Computed values

At the r²SCAN+D3(BJ) level, a sheet of InSbSe in Pm (1 layer) shows a CBM effective mass of 0.23 m_e. According to r²SCAN, TlMgCsF₄ in I4mm (remark: doubtful) has a CBM effective mass of 0.66 m_e. At the HISS level, CaSr₄S₅ in I4/mmm (remark: doubtful) shows a CBM effective mass of 0.41 m_e. At the r²SCAN+rVV10 level, Y5ScN6 in C2/m (remark: doubtful) shows a CBM effective mass of 0.21 m_e. According to GGA-PBEsol, Al₄Ag₃CuO₈ in R-3m has a CBM effective mass of 0.54 m_e. According to r²SCAN, Sr₄SbBr₅ in C2/m has a CBM effective mass of 0.47 m_e. At the TASK level, Pb₂AcNaSe₄ in I-4m2 shows a CBM effective mass of 0.28 m_e. At the LDA level, a 2D form of BiSeI in P2₁/m (thickness 1 layer) shows a CBM effective mass of 0.22 m_e. At the PBEsol+D3 level, Bi₂Ag₃Rb₂Cs in R-3m shows a CBM effective mass of 0.22 m_e. At the HSE level, Ga₂ZnSiAs₄ in I-42m (remark: doubtful) shows a CBM effective mass of 0.08 m_e. At the r²SCAN level, SnHfSr₂O₆ in I4/m shows a CBM effective mass of 0.39 m_e. At the LDA level, ZrSnO₃ in P4mm shows a CBM effective mass of 0.34 m_e. According to GGA-PBEsol, AgTl2CrCl6 in C2/m (remark: doubtful) has a CBM effective mass of 0.80 m_e. According to r²SCAN, YAcCs₂Te₄ in Imm2 (remark: doubtful) has a CBM effective mass of 0.51 m_e. According to GGA-PBEsol, Zn₆Te₅S in P31m has a CBM effective mass of 0.11 m_e. At the HSE03 level, Se3S5 in P1 shows a CBM effective mass of 0.63 m_e. At the GAM level, Ga₈Cd₂P₈SeS in Pm shows a CBM effective mass of 0.16 m_e. At the r²SCAN level, HgMgI₂ in R-3m shows a CBM effective mass of 0.43 m_e. At the r²SCAN level, V₅TaN₁₀ in Cm (remark: doubtful) shows a CBM effective mass of 1.20 m_e. At the rVV10 level, a sheet of SiBiTe3 in R-3 (2 layers) shows a CBM effective mass of 0.11 m_e. According to r²SCAN+D3(BJ), a 2D form of BiSF in Pnma (number of layers: 3) has a CBM effective mass of 0.37 m_e. At the SG4 level, Mg₃ZnS₄ in Fmm2 shows a CBM effective mass of 0.23 m_e. At the GGA-PBEsol level, LaLiO₂ in P4/nmm shows a CBM effective mass of 0.61 m_e. At the GGA-PBEsol level, Ga₆P₅As in P31m shows a CBM effective mass of 0.17 m_e.